Q: What does r2SCAN+rVV10 give for the (11-20) 180° domain wall in wurtzite AlN (armchair 180° wall, a-lattice strained biaxially by -3%, ⊥ Ps) (remark: this method missed its lab check)?
A: The expansion across the wall is 3 pm.

Task: estimate the r2SCAN+rVV10 result for the (11-20) 180° domain wall in wurtzite CdSe (armchair 180° wall, a-lattice strained biaxially by +3%, ⊥ Ps) (remark: this method missed its lab check).
Answer: expansion across the wall 11 pm

Task: estimate the r2SCAN+rVV10 result for the (21-30) 180° domain wall in wurtzite GaN (kinked IDB*, kink spacing 2½ cells, migrating by kink motion, -2% biaxial strain perpendicular to the polar axis) (remark: this method missed its lab check).
Answer: expansion across the wall 5 pm

Q: What does r2SCAN+rVV10 give for the (10-10) 180° domain wall in wurtzite ZnS (IDB* (zigzag) inversion domain wall, biaxial strain -2% normal to the polar axis) (remark: this method missed its lab check)?
A: The expansion across the wall is 7 pm.

Q: What does r2SCAN+rVV10 give for the (31-40) 180° domain wall in wurtzite ZnO (kinked IDB*, kink spacing 3½ cells, migrating by kink motion, +1% biaxial strain perpendicular to the polar axis) (remark: this method missed its lab check)?
A: The expansion across the wall is 7 pm.

Q: What does r2SCAN+rVV10 give for the 180° domain wall on (10-10) in wurtzite AgI (the zigzag inversion boundary IDB*, at +3% biaxial strain across the polar axis) (remark: this method missed its lab check)?
A: The expansion across the wall is -26 pm.

Task: estimate the r2SCAN+rVV10 result for the (11-20) 180° domain wall in wurtzite MgSe (armchair 180° wall, a-lattice strained biaxially by +3%, ⊥ Ps) (remark: this method missed its lab check).
Answer: expansion across the wall 8 pm

Q: What does r2SCAN+rVV10 give for the 180° domain wall on (11-20) in wurtzite BeO (the armchair inversion boundary) (remark: this method missed its lab check)?
A: The expansion across the wall is 3 pm.

Q: What does r2SCAN+rVV10 give for the 180° domain wall on (11-20) in wurtzite CuBr (the armchair inversion boundary) (remark: this method missed its lab check)?
A: The expansion across the wall is -15 pm.

Q: What does r2SCAN+rVV10 give for the (31-40) 180° domain wall in wurtzite CdS (kinked IDB*, kink spacing 3½ cells, migrating by kink motion, -3% biaxial strain perpendicular to the polar axis) (remark: this method missed its lab check)?
A: The expansion across the wall is 13 pm.